Calculated properties

formula; space group; case; theory; remark; result
SiO2 on the polar faces of 4H-SiC (model 3); -; "Si dangling bond (backed by three C) (charge +1; 1.0 Å into the 4H-SiC from the interface at the Si face (0001) of 4H-SiC; nearest its centre are Si at 0.0 Å, C at 1.8 Å and C at 1.8 Å) in a stack"; PBEsol on HSE06 geometries; "atoms' shifts narrowly missed their lab check; one small model of the interface"; "initial-state Si 2p BE with the defect minus that without it, for one atom 3.3 Å from the defect center 0.54 eV; change in C 1s binding energy on introducing the defect (initial-state model, 2-atom average at 3.3 Å from the defect centre) 0.53 eV; initial-state C 1s BE with the defect minus that without it, for one atom 3.4 Å from the defect center 0.52 eV; initial-state O 1s BE with the defect minus that without it, for one atom 3.4 Å from the defect center 0.47 eV"
Re substituting for Mo at the Σ5 (310)[001] symmetric tilt grain boundary in bcc Mo; -; 0 K tensile test normal to the grain boundary with no lateral cell relaxation, one Re atom for every 0.31 nm² of boundary, 52-site bicrystal model measuring 5.2 Å in its narrowest direction with a boundary every 13 Å; r²SCAN; not checked against measurements; ideal tensile strength change vs. pristine GB -10.2 %
Si (elemental silicon); No. 227; vanadium replacing silicon at the Shockley partial of 30° character, Burgers vector 1/6⟨112⟩, line along ⟨110⟩, glide plane (111), core structure: glide set, with its core atoms paired along the line, one defect per 15.4 Å of line; r²SCAN; -; "V nearest-neighbour distance at the dislocation core (q = -1) 2.39 Å; Löwdin charge on V at the dislocation core in charge state -1 0.74 e; Hirshfeld moment on the V atom at the dislocation core (q = -1) 1.97 μB; distance r from the core center, most stable site, charge state -1 3.2 Å; excess Voronoi volume, in the undecorated dislocation core, of the lowest-energy site for defect charge -1 3.7 %"
Cl on Zr's site in free-standing monolayer ZrNCl (β); -; -; r2SCAN+rVV10; "the same atoms are lower as another defect; not checked against measurements"; formation energy when neutral (from Cl2 gas and hcp Zr) 11.31 eV
isolated neutral Sc–Ir atom pair; -; lowest-energy state found, classical scattering from the repulsive branch, as a function of c.m. collision energy; scalar-relativistic MP2; "not checked against measurements; far from CCSD(T), as second order isn't enough"; "diffusion cross section at 100 eV 3.99 Å²; diffusion cross section at 300 eV 2.64 Å²"
tetragonal PbZr0.5Ti0.5O3(001) film (space group P4mm) between two short-circuited IrO2-terminated SrIrO3(001) electrodes; -; 17 cation planes thick, ending in PbO, ordered alloy, cubic perovskite SrIrO3 strained to fit the film, abrupt single-domain model, planes counted from the interface that the polarization points away from; r2SCAN+rVV10; not checked against measurements; "mean QTAIM charge of the cations in cation plane 7 1.40 e; mean QTAIM charge of the cations in cation plane 8 2.46 e; mean QTAIM charge of the cations in cation plane 9 1.40 e; mean QTAIM charge of the cations in cation plane 10 2.46 e; mean QTAIM charge of the cations in cation plane 11 1.40 e; mean QTAIM charge of the cations in cation plane 12 2.46 e"
W native oxide, modeled as a-WO3 with 4.1 OH/nm²; -; "reaction Ru(PhEt)(Et-chd) → C16H21Ru* + H* (by C-H scission; Ru(PhEt)(Et-chd) = (1-ethyl-1,4-cyclohexadiene)(ethylbenzene)ruthenium), 1.46 nm² surface unit cell"; HSE06-D3(BJ)//r2SCAN+rVV10; "r2SCAN+rVV10 missed its lab check on barriers; a lower path may exist; an electron probably moves on adsorption; crowded by its periodic images; its electronic state is in doubt; may be too low, as electrons probably enter the slab's coarsely sampled conduction band; one patch of a glass that a learned potential made; the adsorbed molecule is an ion; the path was followed in a higher electronic state"; activation barrier from the adsorbed state 1.34 eV
3C-carborundum; -; tin on the carbon site; r²SCAN; -; "d_NN(Sn–Si) at q = +1 2.30 Å; displacement of Sn from the lattice site in charge state +1 0.04 Å; d_NN(Sn–Si) at q = 0 2.28 Å; displacement of Sn from the lattice site in charge state 0 0.01 Å"
low-density a-InGaZnO4 (ρ = 5.24 g/cm³); -; "O atom (bonded to 2 Ga and 1 Zn; 3.38 Å from the defect) at interstitial H (charge -1; as H on metal; nearest metals In at 1.7 Å, Ga at 3.1 Å, Ga at 3.5 Å, Zn at 3.7 Å and Ga at 3.7 Å)"; r²SCAN; "not checked against measurements; a learned potential made the glass; usually not the lowest form at this charge; without the cell's charged background, about 0.2 eV higher per unit of positive charge; with the core hole its sign may differ"; "initial-state oxygen 1s core-electron binding energy minus its mean value in the film without defects -0.37 eV; initial-state O 1s core-level shift (CLS) from the same atom's binding energy in the pristine structure 0.12 eV"
fluorinated α-Al2O3(0001), with 15.3 bridging F per nm²; -; surface unit cell of 1.37 nm²; r2SCAN+rVV10; -; "highest occupied state of the slab relative to the vacuum level -9.32 eV; conduction band edge position of the slab vs. vacuum -1.61 eV"
CH3CHCHC* → CH2CHCHC* + H* on Rh(111); -; -; harmonic transition-state theory on r2SCAN+rVV10//rev-vdW-DF2; "the same calculation in rev-vdW-DF2 missed its lab check on barriers; the slab's lower magnetic state isn't used"; "log₁₀ of the forward rate constant k_f (s⁻¹) at 200 °C 8.8; log₁₀ of the forward rate constant k_f (s⁻¹) at 300 °C 9.5; log₁₀ of the forward rate constant k_f (s⁻¹) at 400 °C 10.0; log10 of the reverse rate constant in s⁻¹ at 300 °C, per site at unit coverages 5.1"
H2* → 2 H* on Cp-precovered Ru(0001) (1.3 Cp/nm²); -; 1.59 nm² surface supercell; r2SCAN+rVV10//rev-vdW-DF2; "the same calculation in rev-vdW-DF2 missed its lab check on clean surfaces' barriers; the clean surface's cell may differ in width"; ΔΔE_TS (covered − clean, each vs. gas phase) 0.03 eV
La2TeI2; R-3m; r2SCAN structure; GGA-PBEsol; without dispersion, so weakly bound layers or chains may lie too far apart; "ρ₀λ product along a (constant mean free path approximation) 23.9 ×10⁻¹⁶ Ω m²; (ρ₀λ)_c, constant mean free path 6120 ×10⁻¹⁶ Ω m²; resistivity times electron mean free path (same λ for all states, from the directional mean of the conductivity) 35.8 ×10⁻¹⁶ Ω m²"
HfO2 in the tetragonal P42/nmc structure with Ca replacing 3.12% of the cations, charge-balanced by vacancies on 1.56% of the O sites; -; polar-phase (001) in-plane lattice, ε_∥ = -1%, this phase in its lowest-energy epitaxial orientation, single quasirandom Hf31CaO63 supercell; GGA-PBEsol; the same calculation in r2SCAN+rVV10 missed its lab check; ΔE vs. polar Pca21 film 56.7 meV per formula unit
bare Cu(111); -; "reaction HfCp(NMe2)3 → Hf(C5H5)(NMe2)2* + NMe2* (HfCp(NMe2)3 = (cyclopentadienyl)tris(dimethylamido)hafnium) at a full inhibitor layer of 1,3-dimethylimidazol-2-ylidene (bound by IMe → C5H7N2* + ½ H2; 3.4 per nm²), less one molecule per cell,, 1.48 nm² cell"; r2SCAN+rVV10; the inhibitors move aside, over an unknown barrier; "reacting Hf-N distance at the transition state 3.41 Å; reacting N-Cu distance at the transition state 2.06 Å"
gaseous Ge(OH)(Me-amd); -; name: (N,N'-dimethylacetamidinato)(hydroxo)germanium; ωB97M-V//ωB97X-D3(BJ); not checked against measurements; "vertical IP 8.10 eV; adiabatic ionization energy (AIE) 7.54 eV; adiabatic electron affinity EA_ad (anion undergoes rearrangement) 0.03 eV; vertical photodetachment energy of the anion in its rearranged form 0.96 eV"
CH3CH(CH2)CH3 ligand loss from adsorbed Al(CH3CH(CH2)CH3)(acac) giving surface-bound Al(acac) and CH3CH(CH2)CH3 species on Al3Sc(111) (Al/Sc-terminated); -; acac: acetylacetonate; r2SCAN+rVV10//rev-vdW-DF2; this method puts whole depositions too far uphill; reaction energy for separately adsorbed reactants and products 0.51 eV
Si(001)–HfSiO4 interface; -; "O atom (bonded to 3 Hf at 2.05 to 2.22 Å; 7.6 Å into the amorphous HfSiO4 from the interface) in a stack"; HSE; one small model of the interface; ground-state O partial charge from intrinsic atomic orbitals -0.81 e
NbN; P-6m2; W migration by the vacancy mechanism, on Nb's site, paired with a vacancy of Nb; r²SCAN; "not checked against measurements; activation energies built on it missed their lab check"; "migration barrier E_m (∥ [001]) 3.26 eV; upper bound on the migration barrier for three-dimensional diffusion 4.03 eV; maximum saddle-point energy of the dopant-moving jumps, with the lowest dopant–vacancy pair as zero 2.22 eV"
RuI2 adsorbed on the Al-terminated RuAl(100) surface; -; -; rev-vdW-DF2; -; "q_ads (Bader) -2.45 e; ΔΦ upon adsorption (1 adsorbate per 1.07 nm²) 1.26 eV; largest harmonic frequency of the adsorbed species 176 1/cm"
amorphous Si3N4 with 4.3 NH2 and 4.3 NH per nm²; -; "reaction N-H* + Ru(tmm)(CO)3 → N-Ru(CO)3(tmm·H)* (Ru(tmm)(CO)3 = tricarbonyl(trimethylenemethane)ruthenium) at a full inhibitor layer of HCOOH (bound by HCOOH + NH2* → CHO2* + NH3; 4.3 per nm²), less one molecule per cell,, 1.16 nm² cell, gas at 10 Pa"; transition-state theory on rev-vdW-DF2//r2SCAN+rVV10; "not checked against measurements; from a constrained structure, not a true saddle; its edge-sharing tetrahedra may be unusually reactive; one patch of a glass that a learned potential made; the product can fall back, so it assumes a further step that takes 1 s; the slab has a lower form; the true top may be higher; with estimated vibrations"; "log10(r_net / s⁻¹) per site at 150 °C, competing reactions neglected -14.9; log10(r_net / s⁻¹) per site at 250 °C, competing reactions neglected -14.6; log10(r_net / s⁻¹) per site at 350 °C, competing reactions neglected -14.4"
H-covered InP(001)-2×2; -; "reaction Zn(CH3)2(g) + H* → ZnCH3* + CH4(g) (exchange with a surface group; the molecule's C atom bonds to the surface group's H atom, and the rest of the molecule stays on the surface) at a surface P atom, one H on each dimer, 1.39 nm² cell"; transition-state theory on ωB97M-V//r2SCAN+rVV10; not checked against measurements; "log10 of the rate in s⁻¹ per unoccupied site for gas-phase reactant at 1 Torr crossing the barrier at 400 °C -4.3; log10 of the rate in s⁻¹ per unoccupied site for gas-phase reactant at 1 Torr crossing the barrier at 550 °C -3.1; log10 of the rate in s⁻¹ per unoccupied site for gas-phase reactant at 1 Torr crossing the barrier at 700 °C -2.3; log10 k_ads→TS (k in s⁻¹) at 400 °C 2.1; log10 k_ads→TS (k in s⁻¹) at 550 °C 4.0; log10 k_ads→TS (k in s⁻¹) at 700 °C 5.3"
a-GaZnO (Ga:Zn = 1:2); -; "O atom (neighbours Ga at 1.87 Å (which has 3 O), Zn at 1.94 Å (5 O), Zn at 2.02 Å (4 O), Zn at 2.32 Å (4 O); 2.11 Å from the defect) at an O vacancy holding one H (charge 0; as H on metal; the missing O was bonded to 1 Ga and 2 Zn; nearest metals Zn at 1.4 Å, Zn at 2.0 Å, Ga at 2.6 Å, Ga at 3.2 Å and Zn at 3.5 Å)"; LAK on r2SCAN geometries; "not checked against measurements; a learned potential made the glass; this form is never the stable one in HSE06"; "¹⁷O Fermi contact term -28.5 MHz; smallest-magnitude principal component of the oxygen-17 hyperfine interaction -15.7 MHz; ¹⁷O hyperfine tensor eigenvalue of second-largest magnitude -16.3 MHz; largest-magnitude ¹⁷O A-tensor principal component -53.4 MHz"
orthorhombic Pca2_1 ZrO2 with Gd and Ga on 3.12% and 3.12% of the cation sites and compensating V_O on 1.56% of the O sites; -; zero stress, single Zr30GdGaO63 SQS, lowest-energy unconstrained switching path found, 32 f.u. reversed; r2SCAN+rVV10; 4f levels left out; "V/N_cation at the transition state 34.01 Å³; computed VBM–CBM gap (at the transition state) 4.22 eV"